formula; space group; method; volume [Å³ per atom]
Sn₄S₅; I4/m; r²SCAN; 24